Simulation summary

ωB97M-V//PBE0-D3(BJ) gives the gas-phase reaction WCl5(NMe3) → WCl5 + NMe3 (remark: this method missed its lab check; spin-orbit coupling is treated only roughly) a BDE_298 of 101.3 kJ mol⁻¹, a Gibbs free energy of reaction at 298 K and 1 bar of 50 kJ mol⁻¹, a Gibbs free energy of reaction at 500 K and 1 bar of 16 kJ mol⁻¹ and a Gibbs free energy of reaction at 700 K and 1 bar of -17 kJ mol⁻¹.
ωB97M-V//PBE0-D3(BJ) gives the gas-phase reaction YCl2(NHMe) → YCl2 + NHMe (remark: not checked against measurements) a BDE_298 of 393.1 kJ mol⁻¹, a Gibbs free energy of reaction at 298 K and 1 bar of 344 kJ mol⁻¹, a Gibbs free energy of reaction at 500 K and 1 bar of 310 kJ mol⁻¹ and a Gibbs free energy of reaction at 700 K and 1 bar of 275 kJ mol⁻¹.
PBE0-D3(BJ) gives the gas-phase reaction La(SiH3)3 → La(SiH3)2 + SiH3 (remark: not checked against measurements) a BDE_298 of 219.9 kJ mol⁻¹ and a reaction entropy at 298 K and 1 bar of 130 J/(mol K).
CCSD(T)//PBE0-D3(BJ) gives the gas-phase reaction TeMe(SMe) → TeMe + SMe (remark: not checked against measurements; spin-orbit coupling is treated only roughly) a BDE_298 of 207.0 kJ mol⁻¹.